Calculated properties

At the r2SCAN level, hexagonal Fe3Sn shows a pressure coefficient of the highest-frequency mode of 3.6 cm-1/GPa, a Grüneisen parameter of the highest-frequency mode of 1.62, a smallest Gruneisen parameter of phonon modes at 50 cm-1 and above of 0.35 and a K of 120 GPa.